First-principles data

* Ir3Ge (space group I4/mcm), (101) facet, d_slab = 4.4 Å: r2SCAN+SOC work function 5.0 eV
* WRbCl6 (space group R-3m): PET-MAD-S 1.6 (machine-learned potential) E_form -1.4 eV/atom
* Ta3B2 (space group P4/mbm), Ti_{Ta} (12-fold site), 1 out of 18: rMS-RPBEl average DOS within approximately ±0.4 eV of the Fermi level 0.320 states/eV per atom
* AlInTe3 (space group Cmc21): r2SCAN+D3(BJ)-ATM volume 33 A^3/atom
* ScBaB2O6 (space group R-3), V_{Ba}⁰, supercell of 40 atoms: r2SCAN average displacement of first-nearest-neighbor atoms away from the defect site 0.061 angstrom, maximum change in position of a host atom 0.166 angstrom
* Ba2OTe (space group P4/nmm), Sb_{Te}, dopant: Sb, 25%: LAK calculated max. energy gap near EF 0.821 eV, calculated energy gap between occupied and unoccupied states 0.454 eV; vs experiment: undoped Ba2OTe (P4/nmm): optical gap 3.0 eV (approximate value)
* Pt7SbS8 (space group C2), short dopant–dopant distance: HSE06 calculated max. energy gap near EF 0.481 eV, calculated energy gap between occupied and unoccupied states 0.481 eV
* BiRhF6 (space group R-3), Hf substituting for Bi, 1 in 4: HSE06 (remark: doubtful: it includes the strain energy of another functional's geometry) energy of substitution -5.7 eV
* GaAgCa2N (space group P21/m), (001) facet, d_slab = 7.4 Å: N12 (remark: doubtful: it includes the strain energy of another functional's geometry) surface formation energy 0.6 J m⁻²
* SrRh6As4 (space group P-6m2), Si substituting for As (9-fold site), 1 in 12: HSE06 average DOS within approximately ±0.4 eV of the Fermi level 0.344 states/eV per atom
* delafossite CuYO2 (space group R-3m), Nb_{Cu}, dopant: Nb, 25%: WC (remark: doubtful: the cells may differ in a second way, such as a distortion that only some of them made, so their differences needn't come from the stated change) calculated max. energy gap near EF 0.256 eV, calculated energy gap between occupied and unoccupied states 0.000 eV; vs experiment: undoped CuYO2 (phase not stated): optical gap 3.5 eV
* TaPt2Se3Te3 (space group Cm): r2SCAN minimum interatomic distance 2.453 angstrom
* NiFeCaAs2 (space group I-4m2), (100) facet, d_slab = 4.0 Å: r2SCAN (remark: not the ground state) surface formation energy 0.8 J m⁻²
* SnLa2SrO6 (space group P21/c), In_{Sn}, 1 out of 4: r2SCAN lattice parameter along the a axis 9.115 angstrom, lattice parameter b 5.699 angstrom, cell length c 6.028 angstrom, ⟨d⟩ from the doped site to its 6 NNs 2.208 angstrom, change in cell volume per atom -0.096 %
* Mg2Ti4CN (space group P-3m1), (11-20) surface, 7.6 Å film: SOGGA average DOS within approximately ±0.2 eV of the Fermi level 0.938 states/eV per atom
* Ni3PdGeSi (space group P3m1), (11-20) facet, d_slab = 5.9 Å: HSE06 calculated VBM–CBM gap 0.0 eV
* SrHgPb (space group Cmc21), Ta substituting for Sr, 1 in 8: HSE06 energy of substitution 5.2 eV
* W3V3N4 (space group P4mm), (110) facet, d_slab = 6.1 Å: r2SCAN+SOC (remark: doubtful: it includes the strain energy of another functional's geometry) surface formation energy 1.9 J m⁻²
* Ga2Ru2La2C (space group C2/m), (100) facet, d_slab = 12.9 Å: r2SCAN average nearest-neighbor distance ⟨dNN⟩ 2.290 angstrom, vertical distance between the film's topmost and bottommost nuclei 11.65 angstrom, minimum interatomic distance 1.814 angstrom
* ScBiSb2Se6, neutral Sb vacancy (6-fold site) in a sheet, 20-atom cell: HSE06 (remark: doubtful) work function 6.2 eV
* ZnAuLaAs2 (space group P3m1): r2SCAN+SOC (remark: doubtful: it includes the strain energy of another functional's geometry) E_form -0.8 eV/atom
* AuPdZr2 (space group P4/mmm): r2SCAN lattice parameter along the a axis 4.345 angstrom, cell length c 3.994 angstrom
* In2AlPAs2 (space group P3m1), neutral P vacancy (next to 3 Al and 1 In), 48-atom cell: LDA (remark: doubtful: the moment doesn't fit the electron count, so bands are partly filled on this k-mesh) calculated energy gap between occupied and unoccupied states 0.000 eV
* VHf2NbC4 (space group P-1), Cl substituting for C (next to 3 Hf, 1 Nb and 2 V), 1 in 16: PBEsol average DOS within approximately ±0.4 eV of the Fermi level 0.326 states/eV per atom